How well do first-principles methods describe Ba2Mo15Se19 (R-3c)?

### Band gap
| source | value | notes |
|---|---|---|
| HSE | 0.00 eV | calculated |
| r²SCAN | 0.00 eV | calculated |
| measured | 0 eV | rhombohedral In2Mo15Se19 type, a metal, no gap |